{"formula": "monolayer of AlInS3 adopting the α-In2Se3 structure, layer sequence S–In–S–Al–S from top to bottom", "case": "reaction coordinate s = path length over all atoms, coherent switching at fixed lattice starting with the fourfold metal below and sixfold above, polar form: fourfold metal below", "xc": "r2SCAN+rVV10", "remark": "not checked against measurements", "height of the middle anion above the metals' mean at s = 4.45 Å [Å]": -0.46}